At the GGA-PBE level, YGa2AlN4 (Pm) shows a mean bond length between the Y site and its 4 nearest neighbours of 2.207 angstrom.
At the GGA-PBEsol level, Al2Y3InN6 (Cm, no. 8) shows a mean bond length between the Y site and its 4 nearest neighbours of 2.247 angstrom.
According to GGA-PBEsol, GaYBN3 (Cm, no. 8) has a mean bond length between the Y site and its 4 nearest neighbours of 2.239 angstrom.
At the r²SCAN level, AlY3N4 (Cm, no. 8) shows a mean bond length between the Y site and its 4 nearest neighbours of 2.290 angstrom.
According to GGA-PBEsol, GaYScN3 (Cm, no. 8) has a mean bond length between the Y site and its 4 nearest neighbours of 2.226 angstrom.
At the GGA-PBEsol level, Al3YN4 (Pm, no. 6) shows a mean bond length between the Y site and its 4 nearest neighbours of 2.186 angstrom.
At the GGA-PBE level, AlYIn2Sc2N6 (Cm, no. 8) shows a mean bond length between the Y site and its 4 nearest neighbours of 2.229 angstrom.
According to r²SCAN, AlGaY4Sb6 (Pm, no. 6) has a mean bond length between the Y site and its 4 nearest neighbours of 3.084 angstrom.